Computed values

Formula, Case, Functional, Remark, Result
amorphous In-Ga-Zn-O (In:Ga:Zn = 1:2:1), "In atom (neighbours O at 2.10, 2.11, 2.12, 2.16 and 2.21 Å; nearest metal Zn at 2.92 Å; 2.45 Å from the defect) at an O vacancy (charge +1; the missing O was bonded to 1 In, 2 Ga and 1 Zn; nearest metals Ga at 1.8 Å, Zn at 2.3 Å, Ga at 2.4 Å, In at 2.5 Å and Ga at 3.6 Å)", r²SCAN, a learned potential made the glass; this form is never the stable one in HSE06, atomic s spin population ρ_s in the PAW sphere 0.003 electrons; p contribution to the atom's net spin in its projector augmented-wave (PAW) sphere 0.002 electrons; d contribution to the atomic spin moment inside the PAW sphere 0.003 electrons
amorphous In-Ga-Zn-O (In:Ga:Zn = 1:3:6), "Zn atom (neighbours O at 1.97, 2.03, 2.07, 2.13 and 2.14 Å; nearest metal Ga at 2.79 Å; 3.32 Å from the defect) at interstitial H (charge 0; as H on metal; nearest metals Zn at 1.8 Å, Zn at 2.4 Å, Ga at 2.7 Å, Ga at 2.8 Å and In at 3.3 Å)", HSE06 on r²SCAN geometries, a learned potential made the glass; the structure isn't a minimum in HSE06; this form is never the stable one in HSE06, atomic s spin population ρ_s in the PAW sphere -0.001 electrons; p contribution to the atom's net spin in its projector augmented-wave (PAW) sphere 0.000 electrons; d contribution to the atomic spin moment inside the PAW sphere 0.000 electrons
amorphous In-Ga-Zn-O (In:Ga:Zn = 3:2:1), "In atom (neighbours O at 2.01, 2.13, 2.19 and 2.22 Å; nearest metal Ga at 2.86 Å; 1.91 Å from the defect) with the most spin in its sphere at an O vacancy (charge +1; the missing O was bonded to 3 In and 1 Ga; nearest metals In at 1.9 Å, In at 2.3 Å, In at 2.5 Å, Ga at 2.8 Å and In at 3.8 Å)", r²SCAN, a learned potential made the glass; it may ionize in a larger cell; this form is never the stable one in HSE06, atomic s spin population ρ_s in the PAW sphere 0.073 electrons; p contribution to the atom's net spin in its projector augmented-wave (PAW) sphere 0.052 electrons; d contribution to the atomic spin moment inside the PAW sphere 0.008 electrons
amorphous In-Ga-Zn oxide (In:Ga:Zn = 5:1:3), "O atom (neighbours Ga at 1.90 Å (which has 4 O), Zn at 1.99 Å (4 O), Zn at 2.14 Å (3 O), In at 2.19 Å (5 O); 3.0 Å from the defect) at an O vacancy (charge +1; the missing O was bonded to 2 In and 2 Zn; nearest metals Zn at 2.0 Å, Zn at 2.0 Å, In at 2.5 Å, In at 2.7 Å and Zn at 2.8 Å)", r²SCAN, a learned potential made the glass; it may ionize in a larger cell; this form is never the stable one in HSE06, atomic s spin population ρ_s in the PAW sphere 0.008 electrons; p contribution to the atom's net spin in its projector augmented-wave (PAW) sphere 0.036 electrons